{"formula": "Au6 Ga1 Zn8", "sg": "No. 148", "xc": "DFT (r2SCAN)", "gold 5d density of states at the Fermi energy per eV per gold atom": 0.053, "zinc 3d density of states at the Fermi energy per eV per zinc atom": 0.006, "gallium 4s density of states at the Fermi energy per eV per gallium atom": 0.074, "gallium 4p density of states at the Fermi energy per eV per gallium atom": 0.44}
{"formula": "Cu1 Ti2 Zn1", "sg": "No. 123", "xc": "DFT (r2SCAN)", "plasma energy ħω_p [eV]": 2.86, "root mean square (RMS) electron velocity on the Fermi surface [×10⁵ m/s]": 2.66, "interconnect figure of merit ρλ [×10⁻¹⁶ Ω m²]": 16.9, "smallest intraband plasma frequency [eV]": 2.07, "max. plasma freq. [eV]": 3.19, "ρ × λ (best axis) [×10⁻¹⁶ Ω m²]": 13.9}
{"formula": "Ag6 Mg2 Zn3", "sg": "No. 12", "xc": "DFT (r2SCAN)", "imaginary part of the dielectric constant due to interband transitions at 3 eV": 7.8, "imaginary part of the dielectric constant due to interband transitions at 5 eV": 2.7}
{"formula": "Sr2Au6GaSn", "sg": "Pmmn", "case": "119Sn Mössbauer spectrum", "xc": "DFT (r2SCAN)", "Sn Mössbauer isomer shift with respect to CaSnO3 or SnO2 [mm/s]": 1.82, "Sn Mössbauer ΔEQ [mm/s]": -0.75, "principal component of the electric field gradient at the tin site [×10²¹ V/m²]": 8.02, "electric field gradient asymmetry η at the tin nucleus": 0.93}
{"formula": "Fe14CoNi", "sg": "Cmmm", "xc": "DFT (r2SCAN)", "g(EF) [per eV per atom]": 0.52}
{"formula": "La1 Ni2 Sn1", "sg": "No. 51", "xc": "DFT (r2SCAN)", "avg. Bader vol. (La) [Å³]": 22.6, "avg. Bader vol. (Ni) [Å³]": 14.2, "avg. Bader vol. (Sn) [Å³]": 28.2}
{"formula": "Au3 Ba7 Sr1", "sg": "No. 156", "xc": "r2SCAN+rVV10", "mean atomic volume [Å³/atom]": 51}
{"formula": "Mg1 Rh2 Y2", "sg": "No. 71", "xc": "DFT (r2SCAN)", "mean net atomic charge of Y from Bader analysis [e]": 1.58, "mean net atomic charge of Mg from Bader analysis [e]": 1.39, "mean net atomic charge of Rh from Bader analysis [e]": -2.28}